crystal & system & method & remark & result \\
\hline
amorphous Ga-Zn oxide (Ga:Zn = 1:1) & O atom (bonded to 3 Ga; 2.56 Å from the defect) at interstitial H (charge -1; as a hydroxyl; nearest metals Zn at 2.5 Å, Ga at 2.6 Å, Ga at 2.6 Å, Zn at 2.7 Å and Zn at 2.9 Å) & LAK on r2SCAN geometries & such values missed their lab check; a learned potential made the glass; metals trap two of the electrons & ¹⁷O quadrupole coupling C_Q (eQV_zz/h) 5.78 MHz \\
amorphous In-Ga-O with In:Ga = 2:1 & O atom (bonded to 4 In; 3.79 Å from the defect) at interstitial H (charge +1; as a hydroxyl; nearest metals In at 2.5 Å, In at 2.6 Å, In at 2.7 Å, In at 2.7 Å and Ga at 3.2 Å) & r2SCAN & such values missed their lab check; a learned potential made the glass & ¹⁷O quadrupole coupling C_Q (eQV_zz/h) 2.16 MHz; asymmetry ηQ of the quadrupole coupling tensor 0.51 \\
amorphous In-Ga-O with In:Ga = 1:2 & O atom (of a hydroxyl; neighbours Ga at 1.96 Å (which has 5 O), In at 2.23 Å (6 O); H at 0.971 Å; 0.97 Å from the defect) at interstitial H (charge +1; as a hydroxyl; nearest metals Ga at 2.5 Å, Ga at 2.7 Å, Ga at 2.7 Å, In at 2.7 Å and Ga at 3.3 Å) & HSE06 on r2SCAN geometries & such values missed their lab check; a learned potential made the glass; the sign means little, as η is near 1 & ¹⁷O quadrupole coupling C_Q (eQV_zz/h) -6.92 MHz; asymmetry ηQ of the quadrupole coupling tensor 1 \\
amorphous multicomponent oxide with In, Ga and Zn cations in a mole ratio of 2:3:1 & O atom (bonded to 1 In and 2 Ga; 2.21 Å from the defect) at an O vacancy (charge +2; the missing O was bonded to 1 In and 2 Ga; nearest metals Ga at 1.9 Å, Ga at 2.3 Å, In at 2.5 Å, In at 3.0 Å and Ga at 3.2 Å) & LAK on r2SCAN geometries & such values missed their lab check; a learned potential made the glass & ¹⁷O quadrupole coupling C_Q (eQV_zz/h) 5.26 MHz \\
amorphous Ga-Zn-O with Ga:Zn = 1:2 & O atom (bonded to 1 Ga and 3 Zn; 3.01 Å from the defect) at an O vacancy (charge 0; the missing O was bonded to 1 Ga and 2 Zn; nearest metals Ga at 1.5 Å, Zn at 1.5 Å, Zn at 2.1 Å, Ga at 3.2 Å and Zn at 3.4 Å) & HSE06 on r2SCAN geometries & such values missed their lab check; a learned potential made the glass & ¹⁷O quadrupole coupling C_Q (eQV_zz/h) 2.10 MHz \\
amorphous In-Ga-O with In:Ga = 1:5 & O atom (bonded to 1 In and 2 Ga at 1.83 to 2.12 Å), quenched structure 4, no defects & r2SCAN with semicore states & such values missed their lab check; a learned potential made the glass & ¹⁷O quadrupole coupling C_Q (eQV_zz/h) 5.24 MHz \\
amorphous Ga-Zn oxide (Ga:Zn = 5:1) & O atom (neighbours Ga at 1.89 Å (which has 4 O), Ga at 1.90 Å (4 O), Ga at 2.02 Å (5 O), Ga at 2.05 Å (5 O); 3.69 Å from the defect) at an O vacancy (charge +2; the missing O was bonded to 3 Ga; nearest metals Ga at 1.8 Å, Ga at 1.9 Å, Ga at 2.6 Å, Ga at 3.2 Å and Ga at 3.3 Å) & LAK on r2SCAN geometries & such values missed their lab check; a learned potential made the glass; includes a lasting rearrangement of the glass & ¹⁷O quadrupole coupling C_Q (eQV_zz/h) -2.99 MHz; asymmetry ηQ of the quadrupole coupling tensor 0.56 \\
amorphous In-Zn-O with In:Zn = 2:1 & O atom (bonded to 4 In at 2.15 to 2.37 Å), quenched structure 4, no defects & r2SCAN with semicore states & such values missed their lab check; a learned potential made the glass & ¹⁷O quadrupole coupling C_Q (eQV_zz/h) 3.69 MHz \\
amorphous Ga-Zn-O with Ga:Zn = 2:1 & O atom (bonded to 2 Ga at 1.83 to 1.84 Å), quenched structure 7, no defects & r2SCAN with semicore states & such values missed their lab check; a learned potential made the glass & ¹⁷O quadrupole coupling C_Q (eQV_zz/h) -5.84 MHz \\
amorphous In-Ga-O with In:Ga = 1:1 & O atom (bonded to 2 In and 2 Ga; 3.39 Å from the defect) at an O vacancy with one H 3.3 Å away (charge -1; as H on metal; the missing O was bonded to 1 In and 2 Ga; the metals nearest to the vacant site are In at 1.5 Å, Ga at 1.7 Å, Ga at 2.7 Å, Ga at 3.5 Å and In at 3.7 Å) & r2SCAN & such values missed their lab check; a learned potential made the glass; metals trap two of the electrons, and in HSE06 such forms are almost never as stable as charge +1 & ¹⁷O quadrupole coupling C_Q (eQV_zz/h) 3.42 MHz; asymmetry ηQ of the quadrupole coupling tensor 0.64 \\
amorphous In-Ga-Zn oxide (In:Ga:Zn = 2:1:3) & O atom (bonded to 2 Ga and 1 Zn; to 1 Ga and 2 Zn without the defect; 2.25 Å from the defect) at an O vacancy (charge +2; the missing O was bonded to 2 Ga and 2 Zn; nearest metals Ga at 1.9 Å, Zn at 2.4 Å, Ga at 2.4 Å, Zn at 2.5 Å and Zn at 3.6 Å) & r2SCAN & such values missed their lab check; a learned potential made the glass; includes a lasting rearrangement of the glass & ¹⁷O quadrupole coupling C_Q (eQV_zz/h) 5.42 MHz; asymmetry ηQ of the quadrupole coupling tensor 0.56 \\
amorphous multicomponent oxide with In, Ga and Zn cations in a mole ratio of 1:2:1 & O atom (bonded to 2 Ga and 1 Zn; 3.48 Å from the defect) at an O vacancy holding two H (charge 0; as two H on metals; the missing O was bonded to 2 In, 1 Ga and 1 Zn; nearest metals Zn at 2.1 Å, In at 2.2 Å, Ga at 2.3 Å, In at 2.4 Å and In at 3.3 Å) & LAK on r2SCAN geometries & such values missed their lab check; a learned potential made the glass & ¹⁷O quadrupole coupling C_Q (eQV_zz/h) 4.43 MHz \\
amorphous In-Ga-Zn oxide (In:Ga:Zn = 10:1:1) & O atom (bonded to 3 In; 3.36 Å from the defect) at an O vacancy (charge 0; the missing O was bonded to 3 In and 1 Zn; nearest metals In at 2.1 Å, In at 2.1 Å, Zn at 2.6 Å, In at 2.9 Å and Zn at 3.7 Å) & r2SCAN & such values missed their lab check; a learned potential made the glass & ¹⁷O quadrupole coupling C_Q (eQV_zz/h) 3.11 MHz; asymmetry ηQ of the quadrupole coupling tensor 0.49 \\
amorphous multicomponent oxide with In, Ga and Zn cations in a mole ratio of 3:2:1 & O atom (bonded to 2 In and 2 Ga; 3.36 Å from the defect) at an O vacancy holding one H (charge -1; as H on metal; the missing O was bonded to 1 In, 1 Ga and 1 Zn; nearest metals In at 1.7 Å, Ga at 1.8 Å, Ga at 2.7 Å, Ga at 3.1 Å and In at 3.7 Å) & LAK on r2SCAN geometries & such values missed their lab check; a learned potential made the glass; metals trap two of the electrons, and in HSE06 such forms are almost never as stable as charge +1; includes a lasting rearrangement of the glass & ¹⁷O quadrupole coupling C_Q (eQV_zz/h) 3.61 MHz \\
amorphous multicomponent oxide with In, Ga and Zn cations in a mole ratio of 5:1:6 & O atom (bonded to 2 In and 2 Zn at 1.95 to 2.25 Å), quenched structure 7, no defects & LAK on r2SCAN geometries & such values missed their lab check; a learned potential made the glass & ¹⁷O quadrupole coupling C_Q (eQV_zz/h) -1.85 MHz \\
amorphous Ga-Zn-O with Ga:Zn = 1:5 & O atom (bonded to 4 Zn; 2.97 Å from the defect) at an O vacancy (charge +2; the missing O was bonded to 1 Ga and 2 Zn; nearest metals Ga at 1.8 Å, Zn at 2.1 Å, Zn at 2.5 Å, Zn at 3.2 Å and Zn at 3.6 Å) & LAK on r2SCAN geometries & such values missed their lab check; a learned potential made the glass & ¹⁷O quadrupole coupling C_Q (eQV_zz/h) 3.44 MHz \\
amorphous multicomponent oxide with In, Ga and Zn cations in a mole ratio of 1:4:1 & O atom (bonded to 3 Ga; 3.27 Å from the defect) at interstitial H (charge -1; as a hydroxyl; nearest metals Ga at 2.4 Å, Ga at 2.4 Å, Ga at 2.5 Å, In at 2.6 Å and Ga at 2.8 Å) & HSE06 on r2SCAN geometries & such values missed their lab check; a learned potential made the glass; metals trap two of the electrons, and in HSE06 such forms are almost never as stable as charge +1; includes a lasting rearrangement of the glass & ¹⁷O quadrupole coupling C_Q (eQV_zz/h) 6.62 MHz \\
amorphous multicomponent oxide with In, Ga and Zn cations in a mole ratio of 1:3:6 & O atom (bonded to 1 In and 3 Zn; 3.61 Å from the defect) at an O vacancy holding one H (charge -1; as H on metal; the missing O was bonded to 1 Ga and 3 Zn; nearest metals Ga at 1.8 Å, Zn at 2.0 Å, Zn at 2.0 Å, Zn at 2.6 Å and In at 3.3 Å) & LAK on r2SCAN geometries & such values missed their lab check; a learned potential made the glass; it may ionize in a larger cell; metals trap two of the electrons, and in HSE06 such forms are almost never as stable as charge +1 & ¹⁷O quadrupole coupling C_Q (eQV_zz/h) -2.54 MHz \\